DFT results

Crystal, System, Method, Remark, Reactive adsorption energy from the gas (negative if exothermic) [eV]
"acetylacetone (enol) adsorbed on Si(100)-(2×1), with one H on each dimer atom", "coverage 0.85 per nm², reacted: C5H9O2 (with H from the surface, on Si)", HSE06-D3//r²SCAN+rVV10, not checked against measurements; other products may be lower, -1.29
CF2 adsorbed on amorphous SiO2 with 4.1 F per nm², "coverage 0.69 per nm², reacted: its C on 1 O and 1 Si, inserted into a surface bond, and in the surface 1 Si-O bond opened", HSE06-D3//r²SCAN+rVV10, "not checked against measurements; one small patch, and a learned potential made the glass; the surface is metastable, as it has a lower form; other products may be lower", -1.68